Crystal, Case, Method, Remark, Result
A-lanthana, "oxygen vacancy defect next to a hydrogen interstitial defect (Vac_O–H_i), charge -3, spin 1, on the O site with 4 La at a mean 2.39 Å, about C3v symmetry, nucleus: O with 4 La at 2.30 to 2.50 Å, 2.5 Å from the atom with the most spin, mean of 3 alike", HSE06 hybrid DFT, not fully relaxed, p-projected spin magnetization within the atom's PAW sphere 0.021 electrons
ZnTe (F-43m) with In on 6.25% of the Zn sites (1.1×10²¹ cm⁻³), "periodic array of neutral dopants, at the undoped r2SCAN+rVV10 lattice, no spin-orbit coupling", HSE06 on r2SCAN geometries, not checked against measurements; its carriers are neither clearly free nor bound, "theoretical majority-channel In s gap-level centroid, E − E_VBM 1.89 eV; theoretical majority-spin In s in-gap band minimum relative to the VBM 1.76 eV; theoretical highest energy of the majority-spin In s-like gap state above the top of the valence band 1.93 eV; filling fraction of the majority-spin In s state in the bandgap 100 %; In character of the majority-spin In s level in the band gap 34 %"
InGaZnO4 (amorphous), "Ga atom (bonded to 4 O; 3.42 Å from the defect) at an O vacancy with one H 2.7 Å away (charge -1; as H on metal; the missing O was bonded to 1 In and 3 Zn; the metals nearest to the vacant site are In at 1.4 Å, Zn at 2.2 Å, Zn at 2.4 Å, Zn at 3.0 Å and In at 3.2 Å)", HSE06 on r2SCAN geometries, "such values missed their lab check; a learned potential made the glass; metals trap two of the electrons, and in HSE06 such forms are almost never as stable as charge +1; includes a lasting rearrangement of the glass", ⁷¹Ga quadrupole coupling C_Q (eQV_zz/h) 9.7 MHz
amorphous In-Ga-Zn oxide (In:Ga:Zn = 2:1:2), "Ga atom (neighbours O at 1.81, 1.83 and 1.91 Å; H at 1.52 Å; nearest metal In at 3.01 Å; 1.52 Å from the defect) at an O vacancy with one H 3.5 Å away (charge -1; as H on metal; the missing O was bonded to 1 In, 1 Ga and 1 Zn; the metals nearest to the vacant site are Zn at 1.7 Å, In at 1.9 Å, In at 2.4 Å, Zn at 3.3 Å and In at 3.4 Å)", r2SCAN meta-GGA, "such values missed their lab check; a learned potential made the glass; it may ionize in a larger cell; metals trap two of the electrons, and in HSE06 such forms are almost never as stable as charge +1; the sign means little, as η is near 1", ⁷¹Ga quadrupole coupling C_Q (eQV_zz/h) 25.0 MHz; ηQ 0.96
rutile tin dioxide, "cobalt replacing tin (Co_Sn), charge +1, spin 1, about C2v symmetry, nucleus: O with 1 Co at 1.91 Å and 2 Sn at 2.09 to 2.11 Å, 1.91 Å from the atom with the most spin, mean of 4 alike", HSE06 hybrid DFT, the ground state is unsure, ¹⁷O Fermi contact term -3.82 MHz; ¹⁷O anisotropic HFCC A_aniso (A∥ = A_iso + 2A_aniso) -7.16 MHz; ¹⁷O NQCC 7.12 MHz; quadrupolar asymmetry parameter ηQ 0.74; net unpaired spin inside the atomic Voronoi polyhedron 0.026 electrons; atomic s spin population ρs (PAW sphere) 0.001 electrons
"N-covered Ru(10-10) at a coverage of 13.1 N atoms/nm², starting from the clean surface", "reaction NH3(g) → N(surface) + 3/2 H2(g), 0.92 nm² surface cell", r2SCAN+rVV10, "this method missed its lab check; a rebuilt layer, which a real surface needn't reach; r2SCAN+rVV10's magnetism here may be an artefact", mean ΔE_rxn from zero up to this coverage 0.64 eV
reaction Ir(C2H4)2(Cp)* → Ir(cyclo[CCHCHCHCH])(C2H4)2* + H* on Ir(111) precovered with 3.7 NH per nm², surface cell area 1.61 nm², r2SCAN+rVV10//rev-vdW-DF2, the same calculation in rev-vdW-DF2 missed its lab check on clean surfaces' barriers; the layer has a lower arrangement that the search missed; the layer rearranges into a lower form than its reference; the search may have missed a lower arrangement of the layer, "ETS − EIS, with the adsorbed reactant as initial state 0.24 eV"
the reaction MoI4* → MoI3* + I* on Si-terminated tetragonal MoSi2(112) precovered with 19.4 Mo per nm², 1.24 nm² cell, harmonic transition-state theory on r2SCAN+rVV10//rev-vdW-DF2, "the same calculation in rev-vdW-DF2 missed its lab check on clean surfaces' barriers; the barrier may be too high, as the path starts above the reactants' lowest state; the surface itself rearranges; the layer rearranges into a lower form than its reference; only an estimate, as no saddle converged; may be too fast, as any rise to the separated fragments isn't counted; further bonds break past the saddle", log10 of the reaction probability per gas-surface collision at 300 °C 0.0
F-43m CdTe host with aluminum incorporated at 1.56% of the cadmium lattice positions (2.3×10²⁰ cm⁻³), "periodically repeated neutral impurity, at the pure host's r2SCAN+rVV10 lattice constants, SOC not included", TASK on r2SCAN geometries, the same calculation in HSE06 missed its lab check, height of the Fermi level above the valence band top 2.607 eV; blue shift of the absorption edge 0.696 eV; optical effective mass of the conduction electrons 0.299 mₑ; unscreened plasma energy ħω_p 1.02 eV
"thermal RhAl ALD (starting surface: Al/Rh-terminated RhAl(110), precursor order: RhH(PF3)4, AlH3(N(CH3)3))", "doses: 10 Pa for 2 s then 100 Pa for 10 s, with 5 s purges", a mean-field microkinetic model on rev-vdW-DF2 (worse than guessing on published processes), "this model missed its lab check; growth from the precursor alone may be false; saturation is unsure, as dense layers rebuild the surface; the cycles deposit an excess of the co-reactant's metal, with solid AlP favoured; the co-reactant alone keeps depositing its own metal", net growth per cycle (GPC) of Al at 100 °C 7.0 atoms/nm²; net growth per cycle (GPC) of Rh at 100 °C 0.00 atoms/nm²
adsorbed P on the stepped (211) face of Rh, "phosphorus in the energetically favored site, area density 1.4 nm⁻²", RPBE on rescaled rev-vdW-DF2 geometries, the same calculation in rev-vdW-DF2 missed its lab check on pure metals, "ΔE_P = E(P*) + (3/2) E(H2, gas) − E(*) − E(PH3, gas) -2.41 eV"
adsorbed SiHCl3 on Ni–Si-terminated NiSi(010) (lattice constants ordered b < a < c), -, r2SCAN+rVV10//rev-vdW-DF2, "the same calculation in rev-vdW-DF2 missed its lab check on binding energies; some starts fell apart, so it may be short-lived", harmonic free energy of adsorption at 10 Pa and 200 °C 0.04 eV; harmonic free energy of adsorption at 10 Pa and 300 °C 0.30 eV; harmonic free energy of adsorption at 10 Pa and 400 °C 0.56 eV
"hydroxylated monoclinic HfO2(-111) surface (2.3 terminal OH/nm², 2.3 bridging OH/nm²)", "surface O atom (bonded to Hf, and to Sn of the adsorbate; accepting an H bond from O; level with the adsorbate-free surface's top heavy atom) beside the adsorbed product of the step O-H* + Sn(NMe2)4 → O-Sn(NMe2)3* + HNMe2, adsorbate coverage of 0.76 per nm²", r2SCAN+rVV10, the product may have lower forms, oxygen–hafnium bond length 2.03 Å; interatomic distance of the O-Sn bond (substrate to adsorbate) 1.96 Å; hydrogen-bond distance to the H of the donor O–H group 1.81 Å
"(100) surface of copper, initially bare, with 7.9 chlorine atoms added per square nanometer", "recoil ejection of Cu from the surface, outward normal recoil of Cu (8 Cu-Cu, 2 Cu-Cl surface bonds, depth 1.66 Å below the top atom), cell area 1.01 nm², 0 K", r2SCAN meta-GGA, -, "mean length of its Cu-Cu bonds to the surface before the kick 2.53 Å; mean Cu–Cl anchoring bond length, pre-kick 2.44 Å; q_Bader of the kicked Cu (before the kick) 0.25 e; avg. Bader charge (bonded Cl neighbors, pre-kick) -0.53 e; avg. Bader charge (bonded Cu neighbors, pre-kick) 0.13 e"
first transition state in the aqueous cleavage of the Ge-Ge bond of GeH(GeH3)(OH)-GeH3 (a cluster model of germanium) by OH⁻ with N(CH3)4⁺, "3 further explicit waters, etchant at 1 mol/L, its parts already together, associative path; at this point: Ge-O forms and H transfer", ωB97M-V/SMD//B3LYP-D4, -, Wiberg bond index (WBI) for the Ge-Ge bond to the departing group 0.98; intrinsic atomic orbital (IAO) charge on the Ge center 0.56 e; q_IAO(leaving Ge) 0.27 e; Wiberg bond order (WBO) of the forming germanium–oxygen bond 0.11
wurtzite gallium nitride, "manganese replacing gallium next to scandium replacing gallium (Mn_Ga–Sc_Ga), charge +1, spin 3/2, about Cs symmetry, nucleus: Mn with 4 N at 1.85 to 1.96 Å, part of the defect and with the most spin", HSE06 hybrid DFT, not checked against measurements, nuclear quadrupole coupling constant of ⁵⁵Mn -82.3 MHz; quadrupolar asymmetry parameter ηQ 0.28